First-principles data

## orthorhombic lanthanum indate
DFT-HSE06 results
electronic permittivity: 4.22
refractive index: 2.05
birefringence: 0.032
reflectance below the gap: 0.119
electronic polarisability: 8.70 Å³ per formula unit

## orthorhombic YTiF6 (Immm)
r2SCAN+U and HSE06 results
remark: has imaginary modes
electronic permittivity: 1.98
ionic permittivity: 4.04
refractive index: 1.41
birefringence: 0.002
reflectance below the gap: 0.029
electronic polarisability: 8.41 Å³ per formula unit

## inverse spinel copper ferrite (Imma)
r2SCAN+U and HSE06 results
electronic permittivity: 5.45
ionic permittivity: 9.15
refractive index: 2.34
birefringence: 0.155
reflectance below the gap: 0.160
electronic polarisability: 10.6 Å³ per formula unit

## delafossite AgRhO2
DFT-r2SCAN results
electronic permittivity: 10.3
ionic permittivity: 1.88
refractive index: 3.21
birefringence: 0.044
reflectance below the gap: 0.275
electronic polarisability: 9.20 Å³ per formula unit